| Crystal | Space group | System | Functional | Remark | Result |
|---|---|---|---|---|---|
| cubic aluminum arsenide | - | calcium substitutional on aluminum (Ca_Al) | DD-RSH-CAM | this method missed its lab check | highest stable charge 1 e; lowest stable charge -1 e |
| amorphous oxide with a metal composition of In:Ga:Zn = 2:1:2 | - | In atom (bonded to 5 O; to 6 O without the defect; 2.54 Å from the defect) at an O vacancy (charge +2; the missing O was bonded to 3 In; nearest metals In at 2.5 Å, In at 2.5 Å, In at 2.5 Å, In at 3.3 Å and Zn at 3.4 Å) | LAK on r2SCAN geometries | such values missed their lab check, which had only other elements; a learned potential made the glass; includes a lasting rearrangement of the glass; the sign means little, as η is near 1 | quadrupole coupling C_Q of ¹¹⁵In -294 MHz |
| anatase TiO2 with 1 Zn for Ti and 2 Ta for Ti in 8 formula units | - | lowest arrangement found, stress-free, space group Cm | PBEsol | not checked against measurements | theoretical band gap 2.1 eV |
| gas-phase dissociative ionization e⁻ + Se(SiMe3)Cl → Se(SiMe3) + Cl⁺ + 2 e⁻ | - | - | CCSD(T)//ωB97X-D3(BJ) | not checked against measurements | thermochemical threshold energy at 0 K 15.50 eV |
| ferroelectric LN | R3c | magnesium at an interstitial site (Mg_i) | HSE06 | a lower state may be missing; the guest may have taken a host atom's site; a further charge may be stable; this method missed its lab check | highest stable charge 2 e |
| isolated system of one neutral calcium atom and one neutral technetium atom | - | most stable electronic state found, E = 0 for the dissociated atoms | scalar-relativistic Hartree-Fock | not checked against measurements | interaction energy (0.25 Å apart) 9071.0 eV; interaction energy (0.3 Å apart) 6033.1 eV; interaction energy (0.35 Å apart) 4131.4 eV; interaction energy (0.4 Å apart) 2863.9 eV; interaction energy (0.45 Å apart) 2056.6 eV; interaction energy (0.5 Å apart) 1518.7 eV |
| dissociation of adsorbed CH2OH into adsorbed CHOH and H on Ni/Si-terminated NiSi(010) (b < a < c setting) | - | - | RPBE//rev-vdW-DF2 | - | activation barrier from the adsorbed reactant 1.16 eV |
| C54 TiSi2 (113) twin boundary with interstitial fluorine | - | 1.4 solute atoms nm⁻², cell setting with a shortest and c longest | LAK + Landauer transport | the same calculation in r2SCAN missed its lab check on pure metals' clean boundaries; may not be converged | specific resistance added to the clean boundary's 0.14 fΩ m²; specific resistance 1.80 fΩ m²; mean electron reflection probability 52.1 %; Landauer conductance per area 0.2897 ×10¹⁵ S/m² |
| the gas-phase dissociation SeH(NHMe) → Se(NHMe) + H | - | - | B2GP-PLYP-D3(BJ)//ωB97X-D3(BJ) | not checked against measurements | bond dissociation energy at 0 K 2.65 eV |
| gaseous tetramethylethylenediamine (tmeda) | - | C atom (bonded to 2 H, N and C; one of 2 alike), isolated molecule | PBEsol ΔSCF on r2SCAN+rVV10 geometries | - | core-level C 1s binding energy (from the vacuum level, calibrated to one measured line) 291.03 eV; core-level C 1s binding-energy shift (relative to C bonded to 4 H in gaseous CH4) 0.19 eV |
| monoclinic zirconium dioxide | - | ruthenium substitutional on zirconium (Ru_Zr), lowest formation energy configuration for each q | HSE06 | the supercell may bias an open shell's anisotropy; not checked against measurements | change in formation energy at a hydrostatic volume change of -1.5% (charge +1, Fermi level at the valence band top) -52 meV; change in formation energy at a hydrostatic volume change of +1.5% (charge +1, Fermi level at the valence band top) 36 meV; change in formation energy at -2% biaxial strain in the (001) plane (charge +1, Fermi level at the valence band top) -407 meV; change in formation energy at +2% biaxial strain in the (001) plane (charge +1, Fermi level at the valence band top) 267 meV; change in formation energy at -1% strain under uniaxial stress along [100] (charge +1, Fermi level at the valence band top) -48 meV; change in formation energy at +1% strain under uniaxial stress along [100] (charge +1, Fermi level at the valence band top) 47 meV |
| the reaction AlCl* → Al* + Cl* on Ir(111) | - | - | rev-vdW-DF2 | this method missed its lab check | activation barrier from the adsorbed reactant 1.25 eV; energy of the transition state relative to the gas-phase reactant -2.31 eV |